Formula & System & Functional & Remark & Result \\
\hline
α-cristobalite SiO$_2$(101) with a single-silanol density of 4.9 nm⁻² & band of the Si-I stretch of I bonded to Si (mixed with the skeletal bend at SiH2 bonded to I and O; one mode per cell) at the reacting site after the step O-H* + SiH2I2 → O-SiH2I* + HI, 1.6 nm² surface cell & rev-vdW-DF2 & the product may have lower forms & bond length averaged over the stretching bonds 2.487 angstrom \\
otherwise hydrogen-saturated 2×1 silicon (001) surface & band of the Si-Cl stretch of Cl bonded to Si (mixed with the antisymmetric Si-C stretch of C bonded to four Si; skeletal bend at C bonded to four Si; the higher in wavenumber of 2 such; one mode per cell) at the reacting site after the step SiH2Cl2(g) → SiH2Cl* + Cl* (at the two atoms of one dimer (bare Si and bare C)), 2.4 nm² surface cell & r²SCAN+rVV10 & the product may have lower forms & bond length averaged over the stretching bonds 2.054 angstrom; axial component of the bond's Cartesian interatomic force constant 14.6 eV/Å²; contrib. of named motion to band 30 % \\